Computed values

| Compound | Space group | System | Method | Remark | Result |
|---|---|---|---|---|---|
| ZrTiO4 | Cmmm | -0.8% biaxial strain in the (100) plane | DFT (PBE) | - | longest O–X distance (X = first-shell neighbor) 2.111 Å; strain perpendicular to the (100) plane 0.372 % |
| WMoO6 | Pm | -3% biaxial strain in the (001) plane | rVV10 | - | longest O–X distance (X = first-shell neighbor) 1.931 Å; strain perpendicular to the (001) plane 5.396 % |
| AsNbO4 | Pmn21 | +1.2% uniaxial strain along [001] | PBE+D3(BJ) | - | longest O–X distance (X = first-shell neighbor) 2.053 Å; mean lateral strain ε<sub>lat</sub> -0.052 % |
| AlGaO<sub>3</sub> | P2<sub>1</sub> | uniaxial strain ∥ [100]: +1.5% | DFT (PBEsol) | - | longest O–X distance (X = first-shell neighbor) 1.901 Å; mean lateral strain ε<sub>lat</sub> -0.317 % |
| CoMgO<sub>2</sub> | Pmc2<sub>1</sub> | -2.25% equibiaxial strain in (001) | DFT (PBEsol) | - | longest O–X distance (X = first-shell neighbor) 1.975 Å; strain perpendicular to the (001) plane 2.486 % |
| SnSO<sub>4</sub> | Pnma | at p = 3 GPa | rVV10 | - | longest O–X distance (X = first-shell neighbor) 1.513 Å; change in cell volume -6.546 % |
| SnZnO<sub>2</sub> | Pm | +1.5% equibiaxial strain in (001) | DFT (PBE) | - | longest O–X distance (X = first-shell neighbor) 2.240 Å; strain perpendicular to the (001) plane -1.787 % |
| SnGeSi2O8 | Imm2 | -1% biaxial strain in the (001) plane | DFT (PBEsol) | - | longest O–X distance (X = first-shell neighbor) 2.016 Å; strain perpendicular to the (001) plane 0.599 % |
| VTi<sub>2</sub>WO<sub>8</sub> | C2/m | +0.5% equibiaxial strain in (010) | DFT (PBE) | - | longest O–X distance (X = first-shell neighbor) 2.041 Å; strain perpendicular to the (010) plane -0.329 % |
| Nb<sub>2</sub>YLaO<sub>8</sub> | C2 | +3% equibiaxial strain in (010) | DFT (PBEsol) | - | longest O–X distance (X = first-shell neighbor) 1.934 Å; strain perpendicular to the (010) plane -2.293 % |
| Ti<sub>3</sub>HfO<sub>8</sub> | Cm | +1.2% equibiaxial strain in (001) | DFT (PBEsol) | - | longest O–X distance (X = first-shell neighbor) 2.353 Å; strain perpendicular to the (001) plane -1.146 % |
| HfZr<sub>3</sub>O<sub>8</sub> | Amm2 | - | DFT (PBEsol) | - | longest O–X distance (X = first-shell neighbor) 2.078 Å |
| CuMnO2 | P-1 | at 1.5 GPa | DFT (r2SCAN) | - | longest O–X distance (X = first-shell neighbor) 1.935 Å; change in cell volume -1.282 % |
| HfTi<sub>2</sub>O<sub>5</sub> | Cm | +1.2% equibiaxial strain in (001) | DFT (PBEsol) | - | longest O–X distance (X = first-shell neighbor) 2.229 Å; strain perpendicular to the (001) plane -0.903 % |
| CrYO<sub>3</sub> | Pnma | +1.5% equibiaxial strain in (001) | DFT (PBEsol) | not the ground state | longest O–X distance (X = first-shell neighbor) 2.280 Å; strain perpendicular to the (001) plane -1.479 % |
| SnNbBa<sub>2</sub>O<sub>6</sub> | P4/mmm | - | DFT (PBEsol) | doubtful | longest O–X distance (X = first-shell neighbor) 2.200 Å |